When an isolated neutral Hg–Hg atom pair (lowest state found, referenced to the free atoms) is calculated with scalar-relativistic MP2 (remark: not checked against measurements), the energy relative to the separated atoms at R = 0.45 Å is 8312.9 eV, the energy relative to the separated atoms at R = 0.9 Å is 628.5 eV, the energy relative to the separated atoms at R = 1 Å is 398.8 eV, the energy relative to the separated atoms at R = 1.1 Å is 259.0 eV, the energy relative to the separated atoms at R = 1.2 Å is 169.6 eV and the energy relative to the separated atoms at R = 1.3 Å is 112.5 eV. When a free pair of neutral technetium and tantalum atoms (lowest state found, referenced to the free atoms) is calculated with scalar-relativistic LDA (remark: not checked against measurements), the energy relative to the separated atoms at R = 0.8 Å is 605.3 eV, the energy relative to the separated atoms at R = 0.9 Å is 352.3 eV and the energy relative to the separated atoms at R = 1 Å is 205.6 eV. We ran scalar-relativistic Hartree-Fock on a free pair of neutral carbon and gold atoms (lowest state found, referenced to the free atoms) (remark: not checked against measurements) and found that its energy relative to the separated atoms at R = 0.5 Å is 748.6 eV, its energy relative to the separated atoms at R = 0.6 Å is 420.7 eV, its energy relative to the separated atoms at R = 0.7 Å is 239.0 eV, its energy relative to the separated atoms at R = 0.8 Å is 137.3 eV, its energy relative to the separated atoms at R = 0.9 Å is 80.45 eV and its energy relative to the separated atoms at R = 1 Å is 47.87 eV. We ran scalar-relativistic Hartree-Fock on a free pair of neutral titanium and strontium atoms (lowest state found, referenced to the free atoms) (remark: not checked against measurements) and found that its energy relative to the separated atoms at R = 2 Å is 5.488 eV, its energy relative to the separated atoms at R = 2.2 Å is 3.649 eV, its energy relative to the separated atoms at R = 2.4 Å is 2.439 eV and its energy relative to the separated atoms at R = 2.6 Å is 1.679 eV.